Computed values

ZrN (Fm-3m), Ag on Zr's site, rich limits set by the pure elements or spontaneous vacancies, ignoring other compounds; DFT-r2SCAN (remark: not checked against measurements); E_sol(Ag), Zr-rich, μ_Ag = E_bulk(Ag): 4.42 eV; E_sol(Ag), N-rich, μ_Ag = E_bulk(Ag): 2.20 eV
intermediate in the aqueous oxidation of the Si-Si bond of Si(GeH3)(SiH3)(OH)-SiH3 (a cluster model of SiGe) by H2O2, 3 further explicit waters, etchant at 1 mol/L, multistep oxidation; at this point: adduct; B3LYP-D4/C-PCM; distance between the central Si and the leaving Si: 2.359 Å
Os (P63/mmc), free-standing 1.08 nm thick (0001) film, 5 atomic layers, 300 K, current along [1-100]; DFT-r2SCAN (remark: not checked against measurements); ballistic conductance per unit width at E − EF = -0.2 eV: 19.5 G₀/nm; ballistic conductance per unit width at E − EF = -0.1 eV: 20.4 G₀/nm; ballistic conductance per unit width at E − EF = +0.1 eV: 21.8 G₀/nm; ballistic conductance per unit width at E − EF = +0.2 eV: 21.8 G₀/nm
gas-phase ligand-exchange reaction Nb(CH₃)₃Cl₂ + AlCl₃ → Nb(CH₃)₂Cl₃ + Al(CH₃)Cl₂; ωB97X-D3(BJ); change in entropy from reactants to products at 298 K and 1 bar: 14.9 J/(mol K); vibrational zero-point term in ΔrH: 2.4 kJ mol⁻¹